| Formula | System | Functional | Remark | Vertical transition level relative to the valence band maximum of Si₀.₇₅Ge₀.₂₅, q = +2 → +1 [eV] | Structural relaxation energy after vertical charging, q = +2 to q = +1 [eV] | Configuration coordinate displacement ΔQ for the +2/+1 transition [amu^½ Å] |
|---|---|---|---|---|---|---|
| single silicon vacancy near the boundary between SiO₂ and (110) Si₀.₇₅Ge₀.₂₅ epitaxially strained to Si | distance into Si₀.₇₅Ge₀.₂₅ from interface 1: 0.8 Å, first coordination shell of 1 O and 3 Si | HSE06 | one site in one model; one charge is only metastable; includes a wider rearrangement of the stack; not converged with the cell's size; this method missed its lab check | -0.17 | 0.19 | 2.4 |